Calculations on Hf<sub>2</sub>PdCu<sub>3</sub> (P4mm, No. 99) with DFT (PBEsol) yield a bulk modulus of 159 GPa.

Calculations on PtAgCu<sub>3</sub> (R3m, No. 160) (in the NiAgCu<sub>3</sub> lattice) with MACE-MPA-0 (machine-learned potential) yield a lowest optical phonon frequency at Γ (imaginary shown as negative) of 51.48 cm^-1.